Calculated properties

compound; symmetry; case; method; remark; result
AlN(0001):H; -; reaction GaH(g) + H* → GaH2* (insertion in a surface bond) at a surface Al atom, 0.75 ML H coverage, 1.00 nm² surface cell; rev-vdW-DF2//r2SCAN+rVV10; not checked against measurements; "activation barrier (from the adsorbed state) 1.30 eV; transition-state energy (relative to the separated reactants) -1.22 eV; reverse barrier 1.30 eV"
clean W(110) surface; -; "reaction Mo(C6H6)2 → C12H11Mo* + H* (by C-H scission) at a full inhibitor layer of aniline (bound by aniline → C6H6N* + ½ H2; 2.0 per nm²), less one molecule per cell,, A = 1.48 nm² per cell"; optB88-vdW//r2SCAN+rVV10; "not checked against measurements; a structure isn't fully relaxed; an unconfirmed saddle"; "transition-state energy (relative to the separated reactants) -3.04 eV; shift of the transition-state energy by the inhibitor (inhibited less uninhibited surface, each at its best site) -0.18 eV"
structurally rearranged amorphous Si3N4 surface bearing NH2 and NH groups; -; one impact of a neutral 15 eV Ar atom, incident along the normal, aimed at a point 0.1 Å from the highest Si atom, on a line that passes 0.60 Å from H 0.7 Å above the top and 0.66 Å from N at the top, slab at 0 K, at the moment of the greatest force on the projectile; r2SCAN+rVV10 on r2SCAN geometries; "not checked against measurements; one trajectory, not a mean; a learned potential made the glass"; potential energy (relative to the slab at rest and the projectile far away) 4.99 eV
tantalum nitride; P-6m2, No. 187; freestanding (0001) thin film (t = 0.72 nm), 5 atomic layers, Ta-terminated on both sides, ordered N adlayer of 6.7 atoms/nm² on the top surface, T = 300 K, transport along [11-20]; DFT (r2SCAN); not checked against measurements; "ballistic conductance per width (Fermi level shifted by -0.2 eV) 7.55 G₀/nm; ballistic conductance per width (Fermi level shifted by -0.1 eV) 7.43 G₀/nm; ballistic conductance per width (Fermi level shifted by +0.1 eV) 6.62 G₀/nm; ballistic conductance per width (Fermi level shifted by +0.2 eV) 6.39 G₀/nm"
isolated Cu atom adsorbed on Ru(0001) covered by two pseudomorphic Re overlayers; -; -; r2SCAN+rVV10; the added element's arrangement is assumed; "distance to the nearest Re atom (at its lowest site) 2.54 Å; height above the clean surface's outermost atom (at its lowest site) 2.01 Å; Bader charge (at its lowest site) 0.01 e; magnitude of its Hirshfeld spin moment (at its lowest site) 0.00 μB; energy in the hcp hollow less that in the fcc hollow -0.075 eV"
MgO; Fm-3m; Er on Mg's site, charge +1, no free-carrier scattering, 1e20 defects/cm³; r2SCAN + T-matrix and Boltzmann transport; "this method missed its lab check on dopants that give free carriers; the defect's scattering is probably a little low"; lattice thermal conductivity at 300 K (with only the defect's force-constant change) 46.3 W/(m K)
GaAu2Mg; P63/mmc, No. 194; -; r2SCAN + Boltzmann transport; this method missed its lab check; "phonon-limited resistivity at 673 K (along a) 15.5 μΩ cm; phonon-limited resistivity at 673 K (along c) 45.2 μΩ cm; phonon-limited resistivity at 673 K (averaged over directions) 19.9 μΩ cm"
amorphous SiBCN with 8 at.% H (Si28B24N54C8H10 model); -; one CO2 molecule, energetically preferred site in one glass model, centered 2.78 Å from the nearest atom of the unperturbed network, closest approach O–H at 2.21 Å; r2SCAN on r2SCAN+rVV10 geometries; "not checked against measurements; the glass is a bond-switching model; for the intact gas, which may also react with the glass"; solution energy (from the free gas, negative if bound) -0.20 eV
interstitial oxygen in low-density amorphous InGaZnO4 (5.53 g/cm³); -; defect charge -1, three O–In bonds of 2.27, 2.30 and 2.40 Å; DFT (r2SCAN); a learned potential made the glass; Bader charge of that O -0.88 e
O vacancy holding two H in amorphous In-Zn oxide (In:Zn = 1:1); -; averaged over sites; r2SCAN + transition-state theory; "a learned potential made the glass; not checked against measurements"; "log10 of the lowest-barrier hop's rate per second (charge 0, H moves among the metals, at 100 °C) 4.8; log10 of the lowest-barrier hop's rate per second (charge 0, H moves among the metals, at 250 °C) 7.3; log10 of the lowest-barrier hop's rate per second (charge 0, H moves among the metals, at 400 °C) 8.7"
non-crystalline Al2O3 carrying 7.2 fluorine atoms per nm² of surface; -; "surface O atom (bonded to Al, and to Ta of the adsorbate; 0.5 Å above the adsorbate-free surface's top heavy atom) beside intact adsorbed TaCl5, at a coverage of 0.90/nm²"; PBEsol ΔSCF on r2SCAN+rVV10 geometries; "its lab check passed, but had no case like this; one small patch, and a learned potential made the glass; the surface is metastable, as it has a lower form; a bond of the surface opens"; "core-level O 1s binding energy (from the vacuum level of the adsorbate-free surface, calibrated to one measured line) 537.40 eV; core-level O 1s binding-energy shift (relative to the substrate's own line) -0.34 eV"
the gas-phase dissociative ionization e⁻ + CaCl2 → CaCl + Cl⁺ + 2 e⁻; -; -; ωB97M-V//ωB97X-D3(BJ); not checked against measurements; thermochemical threshold energy at 0 K 18.01 eV
TiSi2(131) surface step CH2N(ad) → HCN(ad) + H(ad) (Strukturbericht C54, Si/Ti-terminated, cell edges a < b < c); -; -; harmonic transition-state theory on rev-vdW-DF2; "this method missed its lab check on barriers; the surface itself rearranges"; log10 of the backward rate constant in s⁻¹ (300 °C, per site at unit coverages) 9.1
4H-silicon carbide; -; substitutional Mn on the Si site (MnSi), 1×10²⁰ defects per cm³ on Si k sites of the 4H polytype, +1 charge state, 2 unpaired electrons each, excluding scattering by free carriers; HSE06 (partly with r2SCAN force constants) + T-matrix and Boltzmann transport; "the same calculation in r2SCAN missed its lab check on dopants that give free carriers; the defect's scattering is probably a little low; leaves out scattering by the defect's spin or reorientation; from a small supercell, whose images affect the defect strongly"; "mean phonon-defect scattering rate (2 THz) 0.18 ns⁻¹; mean phonon-defect scattering rate (3 THz) 1.1 ns⁻¹; mean phonon-defect scattering rate (4 THz) 4.8 ns⁻¹; mean phonon-defect scattering rate (6 THz) 160 ns⁻¹; mean phonon-defect scattering rate (8 THz) 110 ns⁻¹; mean phonon-defect scattering rate (12 THz) 77 ns⁻¹"
gaseous CFBrI2; -; name: bromofluorodiiodomethane; PBE0-D3(BJ)//ωB97X-D3(BJ); -; vertical ionization energy 9.19 eV
Si(110), with one H on each top Si atom; -; etch step (*Si)(*SiH)2SiH + H2O(g) + H2O(g) → (*Si)(*SiH)SiH(OH) + *SiH2 + H2O(g) (H2O breaking the Si-Si chain bond, with a second H2O as the proton's relay), 1.25 nm² cell; HSE06-D3(BJ)//r2SCAN+rVV10; not checked against measurements; "co-adsorption energy of both molecules before reaction (negative if bound) -0.49 eV; reaction energy (from the separated reactants to the separated products) 0.32 eV; reaction energy (from the separated reactants to the adsorbed products, before desorption) 0.00 eV; desorption energy of the gaseous product 0.32 eV"